r²SCAN run on rhombohedral nickel(II) sulfide finished: ΔH_f = -0.5 eV atom⁻¹; vs experimental value: formation enthalpy = -82 kJ/mol, or -0.425 eV/atom (millerite, 298.15 K)
r²SCAN run on L12 Ti3Al (space group Pm-3m), (110) surface, ending in half a plane of TiAl over 2 Ti finished: outward relaxation of surface Ti atoms relative to the slab center = -0.14 angstrom, outward relaxation of surface Al atoms relative to the slab center = -0.03 angstrom